At the PBEsol level, the (100) facet of theta-alumina (5.7 Å slab) shows a calculated lowest direct band-gap energy E_dir of 4.259 eV. As measured, bulk Al2O3 (α (sapphire), R-3c) has a band gap of 8.8 eV. According to PBE, the (112̄0) facet of CdZnTe₂ (P3m1) (4.5 Å slab) has a CBM depth below vacuum of 3.2 eV. According to LDA, In_Cd (site 6 of 6) in Cd₆S₃SeTe₂ (P3m1) (site fraction 1/18) (remark: doubtful) has a total magnetization of the cell of 0.357 μB and a maximum spin magnetic moment on a single atom of 0.043 μB. At the PBEsol level, the (001) facet of cobalt (Fm3̄m) (8.7 Å slab) shows a specific surface energy of 3.0 J m⁻². In experiments on Co (Fm-3m), the mean surface energy is 2.282 J/m² (high temperature, near melting point). According to B3LYP, In_Si (site 3 of 3) in SnGe₂Si₃N₈ (Pm) (dopant: In, 11.1%) (remark: doubtful: the step to a band edge, which was taken from another method's bands, may not hold here) has a calculated ε(lowest unoccupied) − ε(highest occupied) of 0.646 eV. At the r2SCAN level, a neutral N vacancy (next to 4 Ta and 2 W) in Ta2W2CN3 (Cmm2) (32-atom cell, from the pure elements) shows a defect formation energy of 3.8 eV. According to LDA, Na₄MgTe₂BrCl (I4mm) has a total (electronic + ionic) dielectric constant of 13. According to MACE-MPA-0 (machine-learned potential), Nb_Ti (site 3 of 3) in Ti₃Ta₃Al₂C₄ (P3m1) (site fraction 1/12) has a substitution energy E_sub of 0.5 eV. At the RPBE level, Pt_Zr⁰ in ZrPtSi (Pnma) (24-atom cell, μi = μi(pure element)) (remark: doubtful: it includes the strain energy of another functional's geometry) shows a defect formation energy of 2.5 eV. According to PBE, the (112̄0) facet of lithium aluminum disulfide (P3m1) (11.3 Å slab) has a calculated E_gap of 2.4 eV. At the PBE level, a neutral N interstitial in Mg2AlB6 (P6/mmm) (36-atom cell, from the pure elements) (remark: doubtful: it includes the strain energy of another functional's geometry) shows a defect formation energy of 1.7 eV. At the r2SCAN+D3(BJ) level, ZrSn₃S₈ (P2/m) shows an average volume per atom of 23 Å^3/atom.